DFT results

| compound | symmetry | functional | result |
|---|---|---|---|
| Ta3CoB4 | P21/m | r2SCAN | crystal density 12.98 g/cm3; energy relative to competing phases 105 meV per atom; cohesive energy 7.32 eV atom⁻¹; N(EF) 0.28 per eV per atom |
| Ni2Ir2S5 | P2/c | r2SCAN+rVV10 | crystal density 8.24 g/cm3; energy relative to competing phases 26 meV per atom; cohesive energy 4.97 eV atom⁻¹ |
| Co2NiB2 | Cmmm | r2SCAN | crystal density 7.83 g/cm3; energy relative to competing phases 125 meV per atom; cohesive energy 5.43 eV atom⁻¹; N(EF) 0.48 per eV per atom |
| Co3MnSe4 | I-42m | r2SCAN+rVV10 | crystal density 5.25 g/cm3; energy relative to competing phases 40 meV per atom; cohesive energy 4.07 eV atom⁻¹ |
| Ti2SnO4 | I41/a | r2SCAN+U+rVV10 | crystal density 5.05 g/cm3; energy relative to competing phases 332 meV per atom |
| Mn2HTeBr | C2 | r2SCAN+rVV10 | crystal density 4.57 g/cm3; energy relative to competing phases 175 meV per atom; cohesive energy 3.09 eV atom⁻¹ |
| RbLiFe2O4 | P6322 | r2SCAN+U | crystal density 3.51 g/cm3; energy relative to competing phases 23 meV per atom |
| Ba6Si | P-62m | r2SCAN | crystal density 3.75 g/cm3; cohesive energy 2.50 eV atom⁻¹; N(EF) 0.37 per eV per atom |
| SrSn2Sb2As4 | P-3m1 | PBEsol | crystal density 6.13 g/cm3; energy relative to competing phases 14 meV per atom |
| CrRuTcO6 | R3 | r2SCAN+U | crystal density 5.75 g/cm3; energy relative to competing phases 126 meV per atom |
| FeBeB2 | Amm2 | PBEsol | crystal density 4.99 g/cm3; energy relative to competing phases 102 meV per atom; N(EF) 0.26 per eV per atom |
| In5W8O20 | P21/c | r2SCAN | crystal density 8.97 g/cm3; cohesive energy 5.90 eV atom⁻¹; N(EF) 0.26 per eV per atom |
| Co12Rh3Pt | Im-3m | r2SCAN | crystal density 10.50 g/cm3; energy relative to competing phases 23 meV per atom; cohesive energy 4.94 eV atom⁻¹; N(EF) 0.75 per eV per atom |
| Ag2IrGa | Amm2 | r2SCAN | crystal density 12.32 g/cm3; energy relative to competing phases 60 meV per atom; cohesive energy 4.09 eV atom⁻¹; N(EF) 0.26 per eV per atom |
| Cu2Be2O5 | P2221 | r2SCAN | crystal density 4.49 g/cm3; energy relative to competing phases 119 meV per atom; cohesive energy 4.84 eV atom⁻¹; N(EF) 0.03 per eV per atom |
| ThFeCo4 | P-6m2 | r2SCAN | crystal density 10.03 g/cm3; energy relative to competing phases 90 meV per atom; cohesive energy 4.97 eV atom⁻¹; N(EF) 1.39 per eV per atom |